Simulation summary

At the DD-RSH-CAM level, Fe on the Mg site in beta-MoMgO4 (space group C2/m) (Wyck. 4i, x/a = 0.2, y/b = 0, z/c = 0.36) shows an E(+/0) - E_VBM of 4.48 eV, a donor ionization energy (+/0) of 2.71 eV, an acceptor ionization energy (0/−) of 6.54 eV and an E_CBM - E(0/−) of 0.65 eV.

According to DFT-HSE06, Ge on the Zr site complexed with Ta on the Zr site in monoclinic ZrO2 (space group P2_1/c) (remark: some electrons of Ge_Zr–Ta_Zr(-2) may be the host's own) has an E(−/2−) - E_VBM of 4.90 eV and an E_CBM - E(−/2−) of 0.31 eV.

At the DFT-HSE06 level, N on the O site in cubic ZrMg6O8 (space group Fm-3m) (8c (0.25, 0.25, 0.25)) (remark: The perfect crystal gains by a distortion that a defect or a carrier set off in another calculation, so it is probably unstable at 0 K, and these numbers are for the undistorted form) shows an E(+/0) - E_VBM of 0.88 eV, a donor ionization energy (+/0) of 5.33 eV, an acceptor ionization energy (0/−) of 2.06 eV and an E_CBM - E(0/−) of 4.15 eV.

At the DFT-HSE06 level, interstitial O in Bi2GeO5 (space group Cmc21) (remark: further charges may be stable) shows an E(2+/0) - E_VBM of 0.70 eV, an E_CBM - E(2+/0) of 3.09 eV, an E(0/2−) - E_VBM of 1.47 eV and an E_CBM - E(0/2−) of 2.32 eV.

According to r2SCAN+rVV10 with HSE06 band edges, Er on the Sb site in antimonselite (Sb2Se3) (4c (0.03, 0.25, 0.17)) (remark: 4f levels left out) has an E(2+/0) - E_VBM of 0.25 eV, an E_CBM - E(2+/0) of 1.16 eV and an E_CBM - E(0/2−) of 0.16 eV.

At the r2SCAN with HSE06 band edges level, a vacant Ag site in monoclinic PtAgO2 (space group P2/m) (1c (0, 0, 0.5)) (remark: further charges may be stable) shows an acceptor ionization energy (0/−) of 0.29 eV and an E_CBM - E(0/−) of 1.37 eV.

At the r2SCAN+rVV10 with HSE06 band edges level, a Se-on-Mo antisite in 2H-MoSe2 (remark: further charges may be stable; The perfect crystal gains by a distortion that a defect or a carrier set off in another calculation, so it is probably unstable at 0 K, and these numbers are for the undistorted form) shows an acceptor ionization energy (0/−) of 0.74 eV, an E_CBM - E(0/−) of 0.73 eV, an E(−/2−) - E_VBM of 1.36 eV and an E_CBM - E(−/2−) of 0.11 eV.

At the DFT-HSE06 level, N on the O site in rhombohedral BaZrB2O6 (space group R-3) shows an E(+/0) - E_VBM of 1.15 eV, a donor ionization energy (+/0) of 4.91 eV, an acceptor ionization energy (0/−) of 2.43 eV and an E_CBM - E(0/−) of 3.62 eV.

According to r2SCAN+rVV10 with HSE06 band edges, Si on the vanadium site in alpha-V2O5 has an acceptor ionization energy (0/−) of 1.94 eV and an E_CBM - E(0/−) of 1.32 eV.

According to DFT-HSE06, a F-on-O antisite in podlesnoite (BaCa2C2O6F2) (16h site at (0.2, 0.16, 0.13)) has an E(+/−) - E_VBM of 3.67 eV and an E_CBM - E(+/−) of 3.11 eV.

According to DFT-HSE06, a Sn-on-Bi antisite in cubic SnBi12O20 (space group I23) has an E(+/−) - E_VBM of 2.18 eV and an E_CBM - E(+/−) of 1.34 eV.

At the r2SCAN with HSE06 band edges level, interstitial H in LaLuO3 (space group Pnma) (remark: further charges may be stable) shows an E(+/−) - E_VBM of 3.58 eV and an E_CBM - E(+/−) of 2.78 eV.

At the DFT-HSE06 level, C on the Si site complexed with a vacant Si site in low quartz (SiO2) (remark: C_Si–v_Si(0) may not be converged; the host may rearrange around C_Si–v_Si(-1); C_Si–v_Si can rearrange into a lower defect) shows an acceptor ionization energy (0/−) of 3.93 eV and an E_CBM - E(0/−) of 3.85 eV.

According to DFT-HSE06, F on O's site in KTlO2 (space group R-3m) (remark: further charges may be stable) has an E(+/0) - E_VBM of 2.05 eV and a donor ionization energy (+/0) of 0.03 eV.

According to DFT-HSE06, S on Zn's site in 8H-ZnS (space group P63mc) (site 2b at 1/3 2/3 0.75) has an E(−/2−) - E_VBM of 2.14 eV and an E_CBM - E(−/2−) of 1.24 eV.

At the DFT-HSE06 level, Cl on O's site in SnGeO4 (space group Cmmm) (site 4i at 0 0.32 0) shows an E(+/0) - E_VBM of 2.95 eV and a donor ionization energy (+/0) of 0.02 eV.

At the r2SCAN with HSE06 band edges level, Al on the Mg site in α-V2Mg2O7 (4e site (0.15, 0.12, 0.46)) (remark: further charges may be stable) shows an E(+/0) - E_VBM of 3.75 eV and a donor ionization energy (+/0) of 1.04 eV.

According to r2SCAN+rVV10 with HSE06 band edges, N on B's site in BN (space group P63/mmc) (remark: further charges may be stable; The perfect crystal gains by a distortion that a defect or a carrier set off in another calculation, so it is probably unstable at 0 K, and these numbers are for the undistorted form) has an E(+/0) - E_VBM of 1.39 eV and a donor ionization energy (+/0) of 3.38 eV.

At the r2SCAN with HSE06 band edges level, a vacant O site in rhombohedral DyOF (remark: further charges may be stable; 4f levels left out) shows an E(2+/+) - E_VBM of 4.22 eV, an E_CBM - E(2+/+) of 2.44 eV, an E(+/0) - E_VBM of 4.72 eV, a donor ionization energy (+/0) of 1.95 eV, an acceptor ionization energy (0/−) of 5.92 eV and an E_CBM - E(0/−) of 0.74 eV.

At the r2SCAN with HSE06 band edges level, interstitial H in ZnInGaO4 (space group Cmcm) shows an E(+/0) - E_VBM of 2.72 eV and a donor ionization energy (+/0) of 0.02 eV.

At the DFT-HSE06 level, a vacant O site in tetragonal BiLaOSe2 (space group P4/nmm) (remark: further charges may be stable; By its imaginary polar vibration the perfect crystal would distort at 0 K, and these numbers are for the undistorted form) shows an E(2+/+) - E_VBM of 1.02 eV, an E_CBM - E(2+/+) of 0.00 eV, an E(+/0) - E_VBM of 1.02 eV and a donor ionization energy (+/0) of 0.00 eV.

According to DD-RSH-CAM, Sn on the In site in triclinic In2ZnTeSe3 (space group P1) (position 1a, x/a = 0.26, y/b = 0.77, z/c = 0.51) (remark: further charges may be stable) has an E(+/−) - E_VBM of 1.59 eV and an E_CBM - E(+/−) of 0.39 eV.

At the DD-RSH-CAM level, F on the O site in anti-CdCl2-type Cs2O shows an E(+/0) - E_VBM of 3.38 eV and a donor ionization energy (+/0) of 0.05 eV.

According to r2SCAN with HSE06 band edges, Cl on the O site in monoclinic Be2RbP3O10 (space group C2/c) (8f site at (0.17, 0.07, 0.86)) has an E(+/−) - E_VBM of 4.70 eV and an E_CBM - E(+/−) of 2.90 eV.